Simulation summary

Compound & Case & Functional & Remark & Result \\
\hline
parallel bilayer of H-WTe2 on GaS in AbbA CaC stacking & stacking listed bottom to top, anions in uppercase, layers strained to a common in-plane lattice constant & HSE06 on r²SCAN+rVV10 geometries & not checked against measurements & calculated VBM–CBM gap 1.41 eV \\
H-phase MoTe$_2$ monolayer supported on a polar CuBiP$_2$S$_6$ monolayer & √3×√3 on 1×1 cells, rotated by 30°, the polar layer strained to fit, the polar layer's dipole away from H-MoTe2, which lies on its side without the Cu & rev-vdW-DF2 & not checked against measurements & calculated VBM–CBM gap 0.90 eV \\
Hf$_{0.5}$Zr$_{0.5}$O$_2$ in the antipolar orthorhombic phase, space group Pbca (No. 61) & -3% biaxial strain relative to the polar phase's (101) plane, lowest-energy orientation for this phase, one Hf$_{16}$Zr$_{16}$O$_{64}$ SQS cell & HSE06 on r²SCAN+rVV10 geometries & not checked against measurements & calculated VBM–CBM gap 5.69 eV \\
polar o-Hf$_{0.75}$Zr$_{0.25}$O$_2$ with 3.12% of the cations replaced by Ba and 1.56% of the O sites left vacant as compensation & cell and ions relaxed to zero stress, single Hf$_{23}$Zr$_8$BaO$_{63}$ SQS cell & HSE06 on r²SCAN+rVV10 geometries & not checked against measurements & calculated VBM–CBM gap (counting any defect levels) 5.36 eV \\
polar o-HfO$_2$ with 6.25% of the cations replaced by Mg and 3.12% of the O sites left vacant as compensation & (111)-oriented film at 0% epitaxial strain, biaxial, one Hf$_{30}$Mg$_2$O$_{62}$ special quasirandom structure, uniform switching in which polar layers become spacers and vice versa & HSE06 on r²SCAN+rVV10 geometries & the band's highest image may be no saddle; another path to the same state is lower & calculated VBM–CBM gap (at the transition state) 5.42 eV \\
Ti-alloyed polar Pca2₁ HfO$_2$ with Ti on 6.25% of cation sites & -2% biaxial strain relative to the polar phase's (111) plane, lowest-energy orientation for this phase, one Hf$_{30}$Ti$_2$O$_{64}$ SQS cell & HSE06 on r²SCAN+rVV10 geometries & not checked against measurements & calculated VBM–CBM gap (counting any defect levels) 4.74 eV \\
zincblende ZnO with 4.17% Si and 4.17% charge-compensating vacancies on the cation sublattice & cell and ions relaxed to zero stress, single Zn$_{44}$Si$_2$O$_{48}$ SQS cell & HSE06 on r²SCAN+rVV10 geometries & this method missed its lab check & calculated VBM–CBM gap (counting any defect levels) 2.22 eV \\
vacancy-compensated Er-doped Hf$_{0.5}$Zr$_{0.5}$O$_2$ in the antipolar Pbca structure, 6.25% Er on cation sites, 1.56% V_O on O sites & 0% biaxial strain relative to the polar phase's (111) plane, lowest-energy orientation for this phase, one Hf$_{15}$Zr$_{15}$Er$_2$O$_{63}$ SQS cell & HSE06 on r²SCAN+rVV10 geometries & not checked against measurements; 4f levels left out & calculated VBM–CBM gap (counting any defect levels) 5.05 eV \\
(Nd, Al) co-substituted perovskite CaTiO$_3$ (2 Nd on Ca sites and 2 Al on Ti sites per 8 formula units) & single SQS cell, no applied stress, Pm space group & r²SCAN+rVV10 & not checked against measurements; 4f levels left out & calculated VBM–CBM gap 2.58 eV \\
planar-constrained hexagonal h-GaN with 16.7% of the cations replaced by Ca and 16.7% by Hf & 0% biaxial strain relative to the wurtzite phase's (0001) plane, one Ga$_{32}$Ca$_8$Hf$_8$N$_{48}$ SQS cell & HSE06 on r²SCAN+rVV10 geometries & this method missed its lab check & calculated VBM–CBM gap (counting any defect levels) 2.71 eV \\
polar orthorhombic (Pca21) HfO2 with N on 3.12% of the anion sites and compensating vacancies on 1.56% of the O sites & (111) film at 0% biaxial strain, Hf32O61N2 cell, uniform polarization reversal with oxygen crossing the cation planes, through Pbcm & HSE06 on r²SCAN+rVV10 geometries & - & calculated VBM–CBM gap (at the transition state) 4.15 eV \\
sphalerite-type AlN with Mg and Mo occupying 6.25% and 2.08% of the cation sublattice, respectively & cell and ions relaxed to zero stress, single Al$_{44}$Mg$_3$MoN$_{48}$ SQS cell & r2SCAN meta-GGA & the same calculation in HSE06 missed its lab check & calculated VBM–CBM gap (counting any defect levels) 1.73 eV \\